## regular Si-Si bond with added O near the interface of nitrided SiO2 on Si(001), depth in Si = 1.2 Å, relative to interface 1
HISS results
remark: one site in one model; shallow levels aren't counted
thermodynamically stable charge state across the entire band gap of Si: 0.00 e

## freestanding HfO₂ membrane with (111) faces and 2 cation layers, derived from the centrosymmetric Pbcn polymorph, indexing cell: 4.9 × 5.7 × 5.2 Å, adsorbates: none
one-shot HSE06 on r2SCAN+rVV10 orbitals and geometries results
remark: not checked against measurements; the k-mesh can miss a band edge
ionisation potential averaged over the two faces: 7.84 eV
mean electron affinity of the two faces: 2.37 eV
theoretical bandgap energy (counting any surface states): 5.5 eV

## clean Ru(0001) surface, reaction [C2F3O2]* + Ru(tmm)(CO)3 → [C2F3O2]Ru(tmm)(CO)2* + CO (Ru(tmm)(CO)3 = tricarbonyl(trimethylenemethane)ruthenium) at a full inhibitor layer of CF3COOH (bound by CF3COOH → C2O2F3* + ½ H2; 6.3 per nm²), less one molecule per cell,, cell footprint 1.57 nm², gas pressure set to 10 Pa
transition-state theory on rev-vdW-DF2//r2SCAN+rVV10 results
remark: not checked against measurements; a higher saddle may lie on the way; an unconfirmed saddle; the separated products may be too high; with estimated vibrations
log10 of the net rate per site in s⁻¹ at 150 °C, ignoring competing reactions: -31.8
log10 of the net rate per site in s⁻¹ at 250 °C, ignoring competing reactions: -26.0
log10 of the net rate per site in s⁻¹ at 350 °C, ignoring competing reactions: -22.0

## amorphous InGaZnO4 (cooled at 270 K/ps), O atom (bonded to 1 In, 1 Ga and 1 Zn; to 2 In, 1 Ga and 1 Zn without the defect; 2.36 Å from the defect) at an O vacancy holding two H (charge +2; as one H on metal and a hydroxyl; the missing O was bonded to 2 Ga and 1 Zn; nearest metals Ga at 1.8 Å, Zn at 1.9 Å, Ga at 2.4 Å, In at 2.8 Å and Zn at 3.6 Å)
DFT (r2SCAN) results
remark: such values missed their lab check; a learned potential made the glass; includes a lasting rearrangement of the glass
C_Q(¹⁷O): 4.17 MHz
electric field gradient asymmetry parameter: 0.08

## 4H-polytype SiC, (0001̄) surface with bilayer steps, remaining dangling bonds terminated by H, reaction Br* + H* → HBr(g) (recombinative desorption) at an atom of a step's edge and the lower terrace's nearest (Si-Br and C-H), slab model with a 2.62 nm² lateral cell
transition-state theory on RPBE//r2SCAN+rVV10 results
remark: r2SCAN+rVV10 missed its lab check on barriers; a spin crossing wasn't calculated; the products lie above the transition state
log10 of k in 1/s for the activated step at a temperature of 1100 °C: 1.7
log10 of k in 1/s for the activated step at a temperature of 1350 °C: 3.8
log10 of k in 1/s for the activated step at a temperature of 1600 °C: 5.3

## the intermediate in the aqueous cleavage of the Si-O bond of Si(OH)3-OSi(OH)F2 (a cluster model of SiO2) by water, 3 further explicit waters, in pure water, associative path; at this point: adduct
ωB97M-V/SMD//B3LYP-D4 results
Wiberg bond index of the Si–O bond to the leaving group: 0.51
IAO partial charge of the central Si: 1.88 e
IAO partial charge of the leaving oxygen atom: -1.04 e

## amorphous ternary oxide containing indium and zinc in a mole ratio of 1 to 3, O atom (bonded to 2 In and 1 Zn; 2.87 Å from the defect) at interstitial H (charge -1; as H on metal; nearest metals Zn at 1.6 Å, Zn at 1.7 Å, Zn at 2.6 Å, Zn at 2.6 Å and Zn at 2.8 Å)
DFT (r2SCAN) results
remark: not checked against measurements; a learned potential made the glass; usually not the lowest form at this charge; includes a lasting rearrangement of the glass; without the cell's charged background, about 0.2 eV higher per unit of positive charge; with the core hole its sign may differ
O 1s binding energy shift in the initial-state approximation, relative to the O mean in the pristine film: -0.20 eV
initial-state O 1s core-level binding energy shift relative to the same atom in the defect-free structure: 0.29 eV

## gas-phase reaction Al(tBu)3 + NH3 → Al(tBu)2(NH2) + isobutane
PBE0-D3(BJ) results
remark: not checked against measurements
reaction enthalpy at 298 K: -125.2 kJ/mol
reaction entropy at a temperature of 298 K and a pressure of 1 bar: 32 J/(mol K)

## reaction Rh(EtCp)(CO)2* → Rh(cyclo[C(CHCH3)CHCHCHCH])(CO)2* + H* on Rh(111)
harmonic transition-state theory on RPBE//rev-vdW-DF2 results
remark: a ligand is bound by another atom than usual; it probably has a faster way to split
log10 of the backward rate constant in site⁻¹ s⁻¹ at 300 °C and unit coverages: 7.4

## amorphous Al2O3 with 7.2 OH per nm², surface Al atom (bonded to 5 O, and to N of the adsorbate; 1.9 Å below the adsorbate-free surface's top heavy atom) beside intact adsorbed tBuNH2, coverage 0.90 per nm²
PBEsol ΔSCF on r2SCAN+rVV10 geometries results
remark: one small patch, and a learned potential made the glass; the surface is metastable, as it has a lower form
Al 2p3/2 chemical shift referenced to the substrate's own Al 2p3/2 line: 0.60 eV

## surface reaction CH₂C(CH₂)NCCHN(a) → CH₂C(CH₂)NC(a) + HCN(a) over Ni-terminated Ni₂Si(100) (δ phase, axes b < a < c)
harmonic transition-state theory on optB88-vdW//rev-vdW-DF2 results
remark: the same calculation in rev-vdW-DF2 missed its lab check on barriers
decadic logarithm of the forward rate coefficient in s⁻¹ at 200 °C: 1.5
decadic logarithm of the forward rate coefficient in s⁻¹ at 300 °C: 3.7
decadic logarithm of the forward rate coefficient in s⁻¹ at 400 °C: 5.3
log10 of the backward rate constant in site⁻¹ s⁻¹ at 300 °C and unit coverages: 4.4

## bare Si(001)-2×1 surface, reaction SiH2Cl2(g) → SiHCl2* + H* (dissociative adsorption) at neighbouring atoms of two dimers in one row (bare Ge and bare Ge), slab model with a 2.36 nm² lateral cell
transition-state theory on r2SCAN+rVV10 results
remark: this method missed its lab check on barriers; a state with two lone dangling bonds may have a lower, spin-polarized form
log10 of the number of barrier crossings per second per free site from the gas at 1 Torr, 400 °C: 1.0
log10 of the number of barrier crossings per second per free site from the gas at 1 Torr, 600 °C: 1.1
log10 of the number of barrier crossings per second per free site from the gas at 1 Torr, 800 °C: 1.2
log10 of the number of barrier crossings per second per free site from the gas at 1 Torr, 1000 °C: 1.3
common logarithm of the rate constant in s⁻¹ for the adsorbed reactant to cross the barrier at 400 °C: 8.8
common logarithm of the rate constant in s⁻¹ for the adsorbed reactant to cross the barrier at 600 °C: 9.5

## bare Cu(100), surface Cu atom (bonded to 8 Cu, and to Si of the adsorbate; level with the adsorbate-free surface's top heavy atom) beside reacted SiH4 (split into SiH2 (on Cu) and 2 × H (on Cu)), coverage 0.99 per nm²
r2SCAN ΔSCF on r2SCAN+rVV10 geometries results
remark: its lab check passed, but had no case like this; other products may be lower
copper 2p3/2 electron binding energy below the Fermi level after calibration against a single experimental peak: 932.74 eV
Cu 2p3/2 chemical shift referenced to the substrate's own Cu 2p3/2 line: -0.06 eV
Cu 2p3/2 BE shift from the substrate line (initial-state part only): -0.19 eV
Cu 2p3/2 XPS shift due to final-state effects, measured from the substrate's own peak: 0.13 eV

## the gas-phase dissociation MgBr(NH2)⁺ → Mg(NH2) + Br⁺
ωB97M-V//ωB97X-D3(BJ) results
remark: not checked against measurements
energy of dissociation at 0 K: 7.04 eV

## HCl adsorption complex on an isolated two-dimensional MoS₂ single layer, molecular adsorption, coverage 0.72 nm⁻²
r2SCAN+rVV10 results
Bader charge on the adsorbate (net, positive for electron loss): -0.02 e
vacuum-level change caused by the adsorbate: 0.27 eV

## an adlayer of CH3 on Ni(111), 0.85 nm² cell
optB88-vdW//rev-vdW-DF2 results
remark: not checked against measurements; the surface itself rearranges; a forced packing, past saturation
average chemisorption or physisorption energy per adsorbate at 11.8 per nm², negative if bound: -1.30 eV

## Si(111), with one F on each top Si atom, etch step (*Si)2SiF2 → the surface without it + SiF2(g) (SiF2 leaving; once the site has reacted with 1 F2), 1.15 nm² cell
r2SCAN+rVV10 results
remark: not checked against measurements; an adsorbed atom starts beneath the surface; other bonds change too
E_rxn to the adsorbed product state: 2.44 eV

## individual Zn atom on a substrate-free, vacancy-free h-BN single layer
RPBE on r2SCAN+rVV10 geometries results
remark: not checked against measurements
out-of-plane migration barrier through the layer from the landing site: 8.08 eV

## amorphous SiO₂ surface at a coverage of 4.1 OH per nm², Sn atom (in C2H6NSn; bonded to N, and to 3 O of the surface) of the adsorbed product of the step O-H* + (O)2Sn(NMe2)2* → (O)3Sn(NMe2)* + HNMe2 (earlier: Sn(NMe2)4 binds at O-H and loses NMe2 as HNMe2, then the grafted group loses NMe2 as HNMe2 to another O-H), areal coverage of 0.69 per square nanometer
r2SCAN ΔSCF on r2SCAN+rVV10 geometries results
remark: not checked against measurements; one small patch, and a learned potential made the glass; the surface is metastable, as it has a lower form; the product may have lower forms
core-level Sn 3d5/2 binding-energy shift (relative to Sn bonded to 4 N in gaseous Sn(NMe2)4): 1.93 eV
initial-state part of the Sn 3d5/2 shift (relative to Sn bonded to 4 N in gaseous Sn(NMe2)4): 2.17 eV
final-state (screening) part of the Sn 3d5/2 shift (relative to Sn bonded to 4 N in gaseous Sn(NMe2)4): -0.24 eV

## gas-phase dissociation ReO3Me → ReO3 + CH3
B2GP-PLYP-D3(BJ)//ωB97X-D3(BJ) results
remark: not checked against measurements
D_0: 3.54 eV

## 5-layer stack of BN in Ab Bc Ca Ac Cb stacking, atomic planes listed from the bottom, A/B/C for anions and a/b/c for cations
DFT-LDA results
remark: not checked against measurements
theoretical bandgap energy: 3.8 eV

## GaN (wurtzite), Ca content 12.5% and Sn content 12.5% of cation sites, stress-free, Ga₃₆Ca₆Sn₆N₄₈ SQS supercell, one configuration
r2SCAN+rVV10 results
effective coordination number (ECN) of Ga: 3.9
average bond length l_av of Ga: 1.955 angstrom
effective coordination number (ECN) of Sn: 4.0
average bond length l_av of Sn: 2.064 angstrom
effective coordination number (ECN) of Ca: 4.0
average bond length l_av of Ca: 2.265 angstrom

## amorphous ternary oxide containing indium and gallium in a mole ratio of 1 to 1, Ga atom (bonded to 5 O; 3.26 Å from the defect) at an O vacancy (charge 0; the missing O was bonded to 2 In and 1 Ga; nearest metals In at 1.8 Å, In at 2.3 Å, Ga at 3.0 Å, Ga at 3.1 Å and Ga at 3.3 Å)
DFT (r2SCAN) results
remark: such values missed their lab check; a learned potential made the glass
nuclear quadrupole coupling constant C_Q of ⁷¹Ga: 19.1 MHz
electric field gradient asymmetry parameter: 0.55

## polar Pca2₁ ZrO₂ containing Be on 3.12% of cation sites together with compensating O-site vacancies on 1.56% of O sites, fully relaxed, one Zr₃₁BeO₆₃ special quasirandom structure (SQS), single-domain, x_1 along the long axis and x_3 along P, with P referenced to fluorite
DFT (r2SCAN) results
remark: not checked against measurements
C44: 79 GPa
C55: 66 GPa
C66: 108 GPa